Crystal & Space group & System & Theory & Remark & Result \\
\hline
SrS(100) (Fm-3m)/CuInSe2(110) (I-42d) stack & - & - & r²SCAN+rVV10 with HSE06 band edges & - & barrier height for holes going from the film to the substrate -0.650 eV; barrier height for electrons going from the substrate to the film 2.02 eV \\
Li2AlF5 & Cmcm & - & G0W0@r²SCAN & - & computed minimum direct band gap (G0W0+SOC) 13.23 eV; smallest vertical gap minus band gap by single-shot GW including spin-orbit effects 0.00 eV \\
Dy(10-11) (P6_3/mmc)/Zr2N2S(10-10) (P6_3/mmc) junction, lattice match 2 & - & - & r²SCAN+rVV10 & this method failed a lab check: work of separation & W_sep 2.29 J m⁻² \\
rhombohedral NbGaF6 & No. 148 & (10-11) surface & r²SCAN & perhaps lowered by a distortion & surface energy σ 0.06 J m⁻² \\
ScB2(0001) (P6/mmm)/LaCrO3(110) (Pnma) junction & - & - & r²SCAN+rVV10 & this method failed a lab check: work of separation & W_sep 2.57 J m⁻² \\
Cu(100) (Fm-3m)/SrS2(112) (I4/mcm) junction & - & - & r²SCAN+rVV10 & - & shortest nearest-neighbor distance across the interface 2.22 angstrom; interfacial dipole shift 1.28 eV \\
ScSb(100) (Fm-3m) deposited on PtP2(100) (Pa-3) & - & - & r²SCAN+rVV10 with HSE06 band edges & this method failed a lab check: a barrier's change between two metals on one substrate & Schottky barrier height for electrons 1.00 eV; Schottky barrier height for holes 0.755 eV \\
monoclinic Ga4CaO7 & No. 15 & - & r²SCAN & - & density 4.41 g/cc; decomposition energy (negative if stable) -2 meV/atom; cohesion energy 5.08 eV/atom \\